Computed values

DFT (r2SCAN) gives the point defect S_Si in Si-I (neutral charge state) (remark: rough, as its electronic state depends on the k-points) a displacement of S from the lattice site of 0.01 Å.